{"formula": "BiGa4As3", "sg": "P-43m", "xc": "G₀W₀@HSE06 with spin-orbit coupling", "E_inv (G0W0, negative for inverted bands) [eV]": 0.15, "G0W0 class margin [eV]": 0.15, "lasting inversion energy E_inv at the G_0W_0 level [eV]": 0.15}
{"formula": "Ba2Ge", "sg": "Fm-3m", "xc": "G₀W₀@HSE06 with spin-orbit coupling", "E_inv (G0W0, negative for inverted bands) [eV]": 0.54, "G0W0 class margin [eV]": 0.54}
{"formula": "In2AgAsTe2", "sg": "I-4m2", "xc": "G₀W₀@HSE06 with spin-orbit coupling", "E_inv (G0W0, negative for inverted bands) [eV]": 0.60, "G0W0 class margin [eV]": 0.60, "lasting inversion energy E_inv at the G_0W_0 level [eV]": 0.60}
{"formula": "SnHg2SiAs4", "sg": "I-4", "xc": "G₀W₀@HSE06 with spin-orbit coupling", "E_inv (G0W0, negative for inverted bands) [eV]": -0.17, "G0W0 class margin [eV]": 0.12, "lasting inversion energy E_inv at the G_0W_0 level [eV]": -0.12}
{"formula": "SnHgSe", "sg": "Cmme", "xc": "G₀W₀@HSE06 with spin-orbit coupling", "E_inv (G0W0, negative for inverted bands) [eV]": -0.80, "G0W0 class margin [eV]": 0.50, "lasting inversion energy E_inv at the G_0W_0 level [eV]": -0.50}
{"formula": "Bi2Sb2S3", "sg": "R-3m", "xc": "G₀W₀@HSE06 with spin-orbit coupling", "E_inv (G0W0, negative for inverted bands) [eV]": -1.26, "G0W0 class margin [eV]": 0.73, "lasting inversion energy E_inv at the G_0W_0 level [eV]": 0.00}
{"formula": "β-HgS", "sg": "F-43m", "xc": "G₀W₀@HSE06 with spin-orbit coupling", "E_inv (G0W0, negative for inverted bands) [eV]": 0.43, "G0W0 class margin [eV]": 0.43, "lasting inversion energy E_inv at the G_0W_0 level [eV]": 0.43}
{"formula": "InSn3Sb", "sg": "Imma", "xc": "G₀W₀@HSE06 with spin-orbit coupling", "E_inv (G0W0, negative for inverted bands) [eV]": -4.28, "G0W0 class margin [eV]": 0.02, "lasting inversion energy E_inv at the G_0W_0 level [eV]": -0.02}
{"formula": "zinc-blende BiGa", "sg": "F-43m", "xc": "G₀W₀@HSE06 with spin-orbit coupling", "E_inv (G0W0, negative for inverted bands) [eV]": -1.85, "G0W0 class margin [eV]": 1.85, "lasting inversion energy E_inv at the G_0W_0 level [eV]": -1.85}
{"formula": "Sb2Po2Te", "sg": "C2/m", "xc": "G₀W₀@HSE06 with spin-orbit coupling", "E_inv (G0W0, negative for inverted bands) [eV]": 0.37, "G0W0 class margin [eV]": 0.37, "lasting inversion energy E_inv at the G_0W_0 level [eV]": 0.37}
{"formula": "TlSb", "sg": "F-43m", "xc": "G₀W₀@HSE06 with spin-orbit coupling", "E_inv (G0W0, negative for inverted bands) [eV]": -1.90, "G0W0 class margin [eV]": 1.06, "lasting inversion energy E_inv at the G_0W_0 level [eV]": -1.06}
{"formula": "HgNaAs", "sg": "F-43m", "xc": "G₀W₀@HSE06 with spin-orbit coupling", "E_inv (G0W0, negative for inverted bands) [eV]": -1.32, "G0W0 class margin [eV]": 0.29, "lasting inversion energy E_inv at the G_0W_0 level [eV]": 0.00}